DFT results

According to WC, intermetallic Ba2Y2LiAg3 (I4mm) (remark: doubtful: it includes the strain energy of another functional's geometry) has an enthalpy of mixing ΔH_mix from the P4/mmm end members BaYAg2 and BaYLi2 of -15.17 meV atom⁻¹.